First-principles data

[HSE06@PBE] Ge3N4 (I-43d, no. 220), neutral missing germanium atom, 28-site supercell: computed occupied-unoccupied gap = 1.236 eV, total spin moment m_s of the cell = 4 μB, maximum atom-resolved spin moment = 0.259 μB